In5GaAl2As6Sb2 (Pm) was studied in LDA (remark: doubtful: it includes the strain energy of another functional's geometry), where its formation energy equals -0.21 eV/atom.
Fe3Co2Pt (P-3m1, no. 164) was studied in MACE-MPA-0 (machine-learned potential), where its formation energy equals -0.06 eV/atom.